Calculated properties

compound, space group, case, method, remark, result, experiment
cubic Ir-Rh-Zn-Ga compound IrRhZnGa, "F-43m, no. 216", -, SevenNet-l3i5 (machine-learned potential), -, volume 14 Å³/atom, -
tetragonal thallium monosulfide, "I4/mcm, no. 140", "(100) surface, 7.7 Å thick film", DFT-r2SCAN, -, electron affinity 4.4 eV, -
trigonal scandium gallium aluminum nitride Sc2GaAl3N6, "P3m1, no. 156", "neutral N vacancy defect (Vac_N) (site 3 of 6), 48 atoms/cell", DFT-r2SCAN, -, mean outward shift of the defect site's first shell of neighbours 0.030 Å; largest shift of a host atom 0.038 Å, -
monoclinic K2CdSbH, "P21/m, no. 11", "(010) surface, 9.6 Å thick film", DFT-PBEsol, -, electron affinity 2.0 eV, -
BiRhBr6, C2, "sheet, 3 layers", r2SCAN+D3(BJ), -, ionization potential 6.5 eV, -
cubic barium zirconium tantalum oxide Ba2ZrTaO6, "Fm-3m, no. 225", -, DFT (LDA), -, longitudinal speed of sound in a polycrystal 6.430 km/s; transverse speed of sound in a polycrystal 3.556 km/s; elastic Debye temperature 492.9 K, -
Ba4GeP, P4/mmm, "neutral P vacancy, 24-atom cell, from the pure elements", MACE-MPA-0 (machine-learned potential), -, formation energy 3.2 eV, -
hexagonal Zr3Hf3GeSi2, "P-62m, no. 189", -, DFT-PBEsol, -, calculated band gap 0.0 eV, -
tetragonal magnesium cadmium zinc sulfide MgCdZn2S4, "I-42m, no. 121", "Cl substitutional on S (Cl_S), 1-in-20 replacement", DFT-PBEsol, -, substitution energy 1.2 eV, -
trigonal silver oxide Ag3O, "P-31m, no. 162", "neutral O vacancy defect (Vac_O), O-rich environment, 24 atoms per supercell", MACE-MPA-0 (machine-learned potential), -, formation energy 0.6 eV, -
Au4Cu4In, I4/m, -, DFT-PBEsol, -, formation energy 0.0 eV/atom, -
AgMnSe2, P-3m1, "(11-20) surface, 5.6 Å film", DFT-HSE06, doubtful: it includes the strain energy of another functional's geometry, surface energy 0.5 J/m2, -
tetragonal ordered Cd0.2Hg0.8Te, "I-4m2, no. 119", -, DFT-PBEsol, -, lattice constant a 4.624 Å; lattice constant c 32.33 Å, -
monoclinic strontium scandium silver telluride SrScAgTe3, "P21/m, no. 11", "Cd substitutional on Ag (Cd_Ag), 1-in-4 replacement", DFT-PBEsol, -, calculated widest gap near the Fermi level 0.382 eV; calculated gap between filled and empty levels 0.000 eV, -
B1 gallium phosphide, -, "(001) surface, 12.7 Å thick film", rSCAN, doubtful: it includes the strain energy of another functional's geometry, surface energy 0.4 J/m2, "GaP (F-43m): surface energy = 2.6 J/m² (single crystal, (100) face, indentation bend fracture)"
Y3AgCu2, P4/mmm, -, MACE-MPA-0 (machine-learned potential), -, lowest optical phonon at the zone centre (negative if imaginary) 63.55 cm⁻¹, -
trigonal InSiTe3, "P-31m, no. 162", "W substitutional on In (W_In), 1-in-6 replacement", HSE06+D3(BJ), -, calculated widest gap near the Fermi level 0.715 eV; calculated gap between filled and empty levels 0.715 eV; net spin moment of the cell 3 μB; largest spin moment on one atom 2.117 μB, -
orthorhombic ruthenium tungsten oxide RuWO5, "Pmma, no. 51", "neutral O vacancy defect (Vac_O) (next to 2 Ru and 1 W), 28 atoms per supercell, pure elements as reference", DFT-r2SCAN, -, formation energy 3.4 eV, -
hexagonal zirconium niobium nitride ZrNb2N3, "P-6m2, no. 187", -, HSE12s, -, density of states within about 0.4 eV of the Fermi level 0.247 states/eV per atom, -
tetragonal Ir-Pt compound IrPt3, "P4/nmm, no. 129", "(100) surface, 6.9 Å thick film", DFT-HSE06, doubtful: it includes the strain energy of another functional's geometry, surface energy 2.3 J/m2, -
monoclinic Y6SbTe3S2, "C2/m, no. 12", "neutral Y vacancy defect (Vac_Y) (site 1 of 2), 36 atoms per supercell, pure elements as reference", DFT-PBEsol, -, formation energy 1.6 eV, -
tetragonal Cs3Ag2Cl3I2, "I4/mmm, no. 139", -, PET-OMat-S (machine-learned potential), -, volume 43 Å³/atom, -
triclinic Ag-In compound Ag13In2, "P-1, no. 2", "(110) surface, 7.8 Å thick film", PET-OMAD-S (machine-learned potential), -, surface energy 1.1 J/m2, -
MgSc3N, P1, "S substituting for N (site 2 of 2), 1 in 6", MACE-MPA-0 (machine-learned potential), -, substitution energy 0.7 eV, -